| crystal | space group | theory | magnetization M [μB per atom] |
|---|---|---|---|
| monoclinic Ba₆Ti₇Ta₉O₄₂ | Cm | DFT-r2SCAN | 0.00 |
| CuMgVO4 | Cmcm | r²SCAN0 | 0.00 |
| orthorhombic Ca₃Ag₂In₉ | Immm | DFT-r2SCAN | 0.00 |
| telluronevskite (Bi₃TeSe₂) | P3̄m1 | DFT-HSE06 | 0.00 |